* gas-phase reaction Zr(tBu)(OMe)3 → ZrH(OMe)3 + Me2C=CH2: transition-state theory on CCSD(T)//PBE0-D3(BJ) (remark: not checked against measurements) log10 of the high-pressure-limit unimolecular rate constant k∞ in s⁻¹ at 200 °C -2.8, log10 of the high-pressure-limit unimolecular rate constant k∞ in s⁻¹ at 300 °C 0.1, log10 of the high-pressure-limit unimolecular rate constant k∞ in s⁻¹ at 400 °C 2.1
* atomic I adsorbed on Al/Ir-terminated IrAl(110): RPBE//rev-vdW-DF2 (remark: the same calculation in rev-vdW-DF2 missed its lab check) E_ads (negative if bound) -2.33 eV, E_form using HI gas and H2 gas as references -1.30 eV
* Σ3 asymmetric tilt grain boundary in face-centred cubic iridium that joins an (331) plane to an (5 5 11) plane about the [1-10] tilt axis: PBEsol with spin–orbit coupling + Landauer transport (remark: the same calculation in r2SCAN missed its lab check) areal resistance 0.293 fΩ m², average electron reflection coefficient, incident from the (331) grain 35.6 %, average electron reflection coefficient, incident from the (5 5 11) grain 36.1 %, specific Landauer conductance (per unit area) 1.222 ×10¹⁵ S/m²
* amorphous Si3N4 with 4.3 NH2 and 4.3 NH per nm², reaction N-H* + Hf(NEtMe)4 → N-Hf(NEtMe)3* + HNEtMe (Hf(NEtMe)4 = tetrakis(ethylmethylamido)hafnium), 2.33 nm² cell: r2SCAN+rVV10 (remark: not checked against measurements; its edge-sharing tetrahedra may be unusually reactive; one patch of a glass that a learned potential made; the slab has a lower form) reaction energy from the separated reactants to the adsorbed products -1.27 eV, reaction energy to the fully separated products, referenced to the separated reactants -0.68 eV, ΔE_rxn (separated reactants → separated products, surface annealed) -0.99 eV, energy required to desorb the gaseous product 0.59 eV
* 4H-SiC (P63mc), Mn on Si's site, 4H polytype, charge -2, spin 5/2, on the hexagonal site of Si, about C3v symmetry, nucleus: C with 3 Si at 1.81 to 1.82 Å and 1 Mn at 2.07 Å, 2.07 Å from the atom with the most spin, mean of 3 alike: DD-PBE0 on HSE06 geometries isotropic HFCC for ¹³C -5.76 MHz, b(¹³C) (where A∥ = a + 2b) 1.20 MHz, N↑ − N↓ in the atom's Voronoi cell 0.053 electrons
* reaction 3 Ir(EtCp)(cod)(g) + 5/2 Si2H6(g) → Ir3Si5(s) + 3 cyclo[C(CHCH3)CHCHCHCH](g) + 3 CHCCCH(g) + 6 C2H2(g) + 18 H2(g), cod: 1,5-cyclooctadiene: rev-vdW-DF2 (remark: this method missed its lab check, putting depositions too far uphill) electronic reaction energy ΔEr 26.16 eV, ΔrG at 200 °C, pi = 1 bar for every gas 5.49 eV, ΔrG at 300 °C, pi = 1 bar for every gas 1.92 eV, ΔrG at 400 °C, pi = 1 bar for every gas -1.71 eV
* gaseous Ti(N(CH3)2)3(CH3O): ωB97X-D3(BJ) molecular dipole moment 0.80 D
* Mn segregated at the fcc Cu Σ5 (210)[001] symmetric tilt GB, 1.17 solute atoms per nm²: RPBE (remark: the same calculation in r2SCAN missed its lab check) most negative segregation energy among the sites, from the most stable site in bulk Cu (negative = attractive) -0.18 eV
* reaction Ru(tmm)* → Ru(CH2C(CH)CH2)* + H* on Ru(0001) precovered with 11.8 O per nm², 1.02 nm² cell, tmm: trimethylenemethane: harmonic transition-state theory on rev-vdW-DF2 (remark: this method missed its lab check on clean surfaces' barriers; the layer rearranges into a higher form than its reference, and a lower one may exist) log10 of the forward rate constant in s⁻¹ at 200 °C -4.1, log10 of the forward rate constant in s⁻¹ at 300 °C -1.2, log10 of the forward rate constant in s⁻¹ at 400 °C 0.8, log10 of the reverse reaction rate per site in s⁻¹ at unit coverages and 300 °C 7.0
* a-InGaZnO4 (cooling rate 270 K/ps), O atom (bonded to 1 In and 2 Ga; 3.35 Å from the defect) at an O vacancy (charge +2; the missing O was bonded to 1 In and 3 Zn; nearest metals Zn at 1.9 Å, Zn at 2.1 Å, In at 2.6 Å, Zn at 2.9 Å and Ga at 3.3 Å): LAK on r2SCAN geometries (remark: such values missed their lab check; a learned potential made the glass; includes a lasting rearrangement of the glass) C_Q (e²qQ/h) of ¹⁷O 4.54 MHz
* gold (Fm-3m), (111) cleavage through a layer of substitutional In on Au sites, 3.39 In per nm² or 1 per 4 primitive cells of the plane, neutral cell, cut between atomic planes 2.38 Å apart, with In on the relaxed surface after cleaving: DFT-r2SCAN work function (of the face with In) 4.8 eV
* the gas-phase dissociative electron attachment e⁻ + GeMe3(OiPr) → GeMe3 + OiPr⁻: B2GP-PLYP-D3(BJ)//ωB97X-D3(BJ) (remark: not checked against measurements) thermochemical onset at 0 K 2.37 eV
* Pca2₁ HfO2 with La on 3.12% and Ta on 3.12% of the cation sites, stress-free, one quasi-random Hf30LaTaO64 cell, uniform polarization reversal through the tetragonal structure: r2SCAN+rVV10 (remark: this method missed its lab check; real films switch at far lower fields) theoretical intrinsic coercivity from the steepest slope of the polarization-reversal path, forward 17.3 MV/cm, Ec (intrinsic, max. path slope, backward) 17.2 MV/cm
* Mo segregated at the fcc Rh Σ5 (210)[001] symmetric tilt GB, substituting for Rh, 1.24 solute atoms per nm²: PBEsol + Landauer transport (remark: the same calculation in r2SCAN missed its lab check on pure metals' clean boundaries; may not be converged) increase in resistance-area product over the clean boundary 0.047 fΩ m², areal resistance 0.365 fΩ m², average electron reflection coefficient 46.1 %, specific Landauer conductance (per unit area) 1.263 ×10¹⁵ S/m²
* clean Mo(110), reaction Mo(NMe2)4 → Mo(NMe2)3* + NMe2* (Mo(NMe2)4 = tetrakis(dimethylamido)molybdenum) at a full inhibitor layer of acetylacetone (enol) (bound by Hacac → C5H7O2* + ½ H2; 3.3 per nm²), 1.54 nm² cell, gas at 10 Pa: transition-state theory on r2SCAN+rVV10 (remark: not checked against measurements; from a constrained structure, not a true saddle; the final products' energy is unknown; the inhibitors move aside, over an unknown barrier; with estimated vibrations) log10(r_net / s⁻¹) per site at 150 °C, competing reactions neglected -56.6, log10(r_net / s⁻¹) per site at 250 °C, competing reactions neglected -46.8, log10(r_net / s⁻¹) per site at 350 °C, competing reactions neglected -40.1
* gaseous MoClBr3⁻, quartet, anion of: tribromochloromolybdenum: ωB97X-D3(BJ) zero-point energy 0.090 eV, lowest harmonic wavenumber ν̃_min 31 1/cm, highest harmonic frequency 386 1/cm
* amorphous indium gallium zinc oxide with an atomic ratio of In:Ga:Zn = 4:2:3, In atom (bonded to 5 O at 2.05 to 2.25 Å), defect-free, quenched sample 1: r2SCAN with semicore states (remark: such values missed their lab check, which had only other elements; a learned potential made the glass) ¹¹⁵In NQCC (C_Q) -230 MHz
* low quartz (silicon(IV) oxide), C_O–N_O complex, charge 0, spin 1/2, about C1 symmetry, nucleus: Si with 3 O at 1.62 to 1.64 Å and 1 C at 1.86 Å, 1.86 Å from the atom with the most spin: r2SCAN on HSE06 geometries N↑ − N↓ in the atom's Voronoi cell 0.017 electrons
* gaseous MoMe(CO), name: carbonyl(methyl)molybdenum: ωB97M-V//ωB97X-D3(BJ) change in electronic energy from sextet to quartet 0.31 eV
* LaF3(0001) slab, reaction La(DME)* + 3 F* → La vacancy + LaF3(DME)(g) (DME = 1,2-dimethoxyethane) at a top La atom (originally bonded to 9 F), 1.33 nm² cell: rev-vdW-DF2//r2SCAN+rVV10 (remark: not checked against measurements) energy required for desorption of the etch product 4.96 eV
* alpha-Al2O3 (R-3c), Zn on Al's site, charge -1, no free-carrier scattering, 1e20 defects/cm³: HSE06 (partly with r2SCAN force constants) + T-matrix and Boltzmann transport (remark: the same calculation in r2SCAN missed its lab check on dopants that give free carriers; the defect's scattering is probably a little low) defect contribution to the mean phonon scattering rate at 2 THz 0.37 ns⁻¹, defect contribution to the mean phonon scattering rate at 3 THz 3.2 ns⁻¹, defect contribution to the mean phonon scattering rate at 4 THz 44 ns⁻¹, defect contribution to the mean phonon scattering rate at 6 THz 150 ns⁻¹, defect contribution to the mean phonon scattering rate at 8 THz 84 ns⁻¹, defect contribution to the mean phonon scattering rate at 12 THz 110 ns⁻¹
* monoclinic HfO2 (P21/c), Zr on Hf's site next to a vacancy of O, on the O site with 4 Hf neighbours at a mean 2.20 Å, net spin 1 μB at charge -1 and 0 μB at charge -2: DD-r2SCAN (remark: the spin is unsure) configuration-coordinate difference ΔQ between the q = -1 and q = -2 equilibrium geometries 2.01 amu^½ Å, largest atom displacement on changing charge state, -1/-2 0.09 Å
* one excess H2O in molecular or dissociated (2 OH) form in a-InGaZnO (In/Ga/Zn = 3/1/1), mean over sites beside voids, Fermi level at the conduction band minimum, against water vapour: DD-PBE0 (remark: a learned potential made the glass; not checked against measurements, and a related check on crystals missed; without dispersion) formation energy (charge 0, as two hydroxyls) -0.93 eV, formation energy (charge 0, as a whole molecule) -0.44 eV
* gas-phase reaction Ga(MeCp) → Ga + MeCp: ωB97M(2)//PBE0-D3(BJ) (remark: not checked against measurements) bond-breaking enthalpy at 298 K 353.3 kJ mol⁻¹
* gaseous Hf(C8H8F3)2Cl2 (C8H8F3 has SMILES FC(F)(F)CC[c-]1cccc1), from the crystal with space group C2/c, 2 formula units per primitive cell, hypothetical packing copied from the Zr analogue: rev-vdW-DF2 molecular dipole moment 5.13 D, mean bond length ⟨d(Hf–Cl)⟩ 2.403 Å, mean bond length ⟨d(Hf–C)⟩ 2.507 Å
* rutile-type TiO2 with 1 Al and 1 Sb substituted on the Ti sublattice per 16-formula-unit cell, lowest arrangement found, stress-free, space group Fmm2, the ideal rutile cell's axes a ≤ b: r2SCAN+rVV10 (remark: not checked against measurements; the cell is polar, so this may be a frozen ferroelectric's response; undoped rutile TiO2 comes out much too soft; includes local shifts around the defects) ionic polarisation using formal charges 1.4 μC/cm2
* an adlayer of NO on Al/Ni-terminated NiAl(110), 0.94 nm² cell: r2SCAN+rVV10//rev-vdW-DF2 (remark: not checked against measurements; at best metastable in rev-vdW-DF2) average adsorption energy per adsorbate at a coverage of 12.8 nm⁻² (negative if bound) -1.50 eV
* the aqueous conversion of [Ru(C6H4O2)(H2O)4]⁺ (octahedral, doublet, ligand bound by 2 phenolic O) to [Ru(C6H5O2)(OH)(H2O)3]⁺ (octahedral, doublet, ligand bound by 1 phenolic O and 1 phenolic OH, protonated at coordinated phenolic O), balanced by liquid water; ligand, in any protonation state: catecholate: LC-ωPBE-D3(BJ)/SMD//B3LYP-D4 with no outer waters (remark: not checked against measurements) standard Gibbs energy difference (products − reactants) at 25 °C 6.8 kJ mol⁻¹
* the gas-phase ion-pair formation e⁻ + H2CN → HCN⁺ + H⁻ + e⁻, parent molecule: methaniminyl radical: ωB97M-V//ωB97X-D3(BJ) (remark: not checked against measurements) thermochemical onset at 0 K 13.76 eV
* elemental silicon, C_Si–Pt_Si complex, charge -1, spin 1/2, about Cs symmetry, nucleus: Si with 4 Si at 2.35 to 2.37 Å, 3.8 Å from the atom with the most spin, mean of 2 alike: PBEsol on HSE06 geometries (remark: the isotropic part lacks core polarization) isotropic ²⁹Si hyperfine parameter A_iso -24.6 MHz, axial spin-dipolar term b of the ²⁹Si A-tensor (A∥ = a_iso + 2b) -2.30 MHz
* anatase TiO2 (I41/amd), Cu on Ti's site, charge +1, spin 2, about Cs symmetry, nucleus: Cu with 6 O at 1.94 to 2.04 Å, part of the defect and with the most spin: r2SCAN on HSE06 geometries (remark: a lower, rearranged state exists) N↑ − N↓ in the atom's Voronoi cell 1.024 electrons
* bare CoSi2(111), ending in a Si-Co-Si trilayer, N atom (bonded to 2 C and Ti) of intact adsorbed Ti(NMe2)4, coverage 0.91 per nm²: PBEsol ΔSCF on r2SCAN+rVV10 geometries (remark: its lab check passed, but had no case like this; the hole is probably overscreened in this small cell) EB(N 1s) (EF = 0, calibrated to one experimental line) 398.23 eV